DFT results

formula, system, method, remark, result
(101)-oriented α-cristobalite SiO2 with surface concentrations of 2.4 × 10¹⁴ OSi(CH3)3/cm² and 2.4 × 10¹⁴ OH/cm², "Cl atom (bonded to C of the surface; accepting an H bond from O) of reacted Cl2 (split into CH3Cl (with CH3 from the slab, with no bond to the surface) and Cl (on Si)), surface concentration Γ = 0.61 nm⁻²", r2SCAN ΔSCF on r2SCAN+rVV10 geometries, "its lab check passed, but had no case like this; one of several forms of this termination; other products may be lower", "E_B(Cl 2p3/2) (adsorbate-free surface E_vac = 0, calibrated to one experimental line) 205.11 eV"
"Mo(110), with half a layer of O in threefold hollows (2×1)", "Cl atom (bonded to 3 Mo of the surface) of reacted SiCl4 (split into Cl3Si (on O) and Cl (on Mo)), coverage 0.89 per nm²", r2SCAN ΔSCF on r2SCAN+rVV10 geometries, "its lab check passed, but had no case like this; other products may be lower", "Cl 2p3/2 BE (vs. E_F, one-point calibration to experiment) 199.09 eV"
bare RuAl(110), "Cl atom (bonded to Sn) of intact adsorbed SnCl4, coverage 1.00 per nm²", RPBE ΔSCF on r2SCAN+rVV10 geometries, "its lab check passed, but had no case like this; partly dissociated, with a bond stretched by over 18%; at best metastable, as a reacted form is lower; a charge-transfer final state, so the main line may lie higher", "Cl 2p3/2 BE (vs. E_F, one-point calibration to experiment) 198.03 eV"
pristine Cu(111), "Cl atom (in Al2Cl5; bonded to Al; one of 2 alike) of reacted Al2Cl6 (split into Al2Cl5 (on Cu) and Cl (on Cu)), surface concentration Γ = 1.14 nm⁻²", PBEsol ΔSCF on r2SCAN+rVV10 geometries, "its lab check passed, but had no case like this; other products may be lower", "Cl 2p3/2 BE (vs. E_F, one-point calibration to experiment) 198.51 eV"
hydroxylated monoclinic HfO2 (-111) facet with 2.3 terminal OH and 2.3 μ-OH groups per nm², "Cl atom (in Cl3Ti; bonded to Ti) of the adsorbed product of the step O-H* + TiCl4 → O-TiCl3* + HCl, surface concentration Γ = 0.76 nm⁻²", r2SCAN ΔSCF on r2SCAN+rVV10 geometries, "its lab check passed, but had no case like this; the product may have lower forms", "E_B(Cl 2p3/2) (adsorbate-free surface E_vac = 0, calibrated to one experimental line) 203.20 eV"
bare α-Al2O3(0001), "Cl atom (bonded to Al of the surface) of reacted GeCl4 (split into Cl3Ge (on Al and O) and Cl (on Al)), coverage 0.73 per nm²", HSE06 ΔSCF on r2SCAN+rVV10 geometries, "its lab check passed, but had no case like this; other products may be lower", "E_B(Cl 2p3/2) (adsorbate-free surface E_vac = 0, calibrated to one experimental line) 202.82 eV"
"Ir(111), with a quarter layer of O in fcc hollows (2×2)", "Cl atom (in CH3Cl2Si; bonded to Si, and to Ir of the surface) of reacted SiMeCl3 (split into CH3Cl2Si (on Ir and O) and Cl (on Ir)), coverage 0.98 per nm²", r2SCAN ΔSCF on r2SCAN+rVV10 geometries, "its lab check passed, but had no case like this; other products may be lower", "Cl 2p3/2 BE (vs. E_F, one-point calibration to experiment) 199.14 eV"
non-crystalline InGaZnO4 carrying 6.9 OH per nm² of surface, "Cl atom (bonded to Si; one of 2 alike) of intact adsorbed Si2Cl6, surface concentration Γ = 0.86 nm⁻²", HSE06 ΔSCF on r2SCAN+rVV10 geometries, "its lab check passed, but had no case like this; one small patch, and a learned potential made the glass; the surface is metastable, as it has a lower form; at best metastable, as a reacted form is lower; a bond of the surface opens", "E_B(Cl 2p3/2) (adsorbate-free surface E_vac = 0, calibrated to one experimental line) 204.55 eV"
pristine Ru(0001), "Cl atom (in AlCl2; bonded to Al) of reacted AlCl3 (split into AlCl2 (on Ru) and Cl (on Ru)), surface concentration Γ = 0.99 nm⁻²", r2SCAN ΔSCF on r2SCAN+rVV10 geometries, "its lab check passed, but had no case like this; other products may be lower", "Cl 2p3/2 BE (vs. E_F, one-point calibration to experiment) 198.34 eV"
clean Si(100)-p(2×2) surface with asymmetric dimers, "Cl atom (in CH3Cl2Si; bonded to Si; one of 2 alike) of reacted SiMeCl3 (split into CH3Cl2Si (on Si) and Cl (on Si)), surface concentration Γ = 0.85 nm⁻²", PBEsol ΔSCF on r2SCAN+rVV10 geometries, "its lab check passed, but had no case like this; other products may be lower", "E_B(Cl 2p3/2) (adsorbate-free surface E_vac = 0, calibrated to one experimental line) 204.62 eV"
β-Si3N4 (10-10) with surface densities of 4.5 nm⁻² for NH2 and 4.5 nm⁻² for NH, "Cl atom (in Cl3Hf; bonded to Hf) of the adsorbed product of the step N-H* + HfCl4 → N-HfCl3* + HCl, surface concentration Γ = 0.76 nm⁻²", PBEsol ΔSCF on r2SCAN+rVV10 geometries, "its lab check passed, but had no case like this; the product may have lower forms", "E_B(Cl 2p3/2) (adsorbate-free surface E_vac = 0, calibrated to one experimental line) 203.78 eV"
NH2-terminated AlN(0001) with NH3 replacing NH2 on one in four of the top Al atoms, "Cl atom (bonded to Al; accepting an H bond from N; one of 3 alike) of intact adsorbed AlCl3, surface concentration Γ = 1.00 nm⁻²", r2SCAN ΔSCF on r2SCAN+rVV10 geometries, "its lab check passed, but had no case like this; the slab has an unscreened polarization field; the slab's own field lowers the top's lines by roughly 0.55 eV against the substrate's", "E_B(Cl 2p3/2) (adsorbate-free surface E_vac = 0, calibrated to one experimental line) 201.35 eV"